At the r²SCAN level, WMoSi$_4$ (Cmmm, orthorhombic) (remark: doubtful) shows an average DOS within approximately ±0.2 eV of the Fermi level of 0.073 states/eV per atom.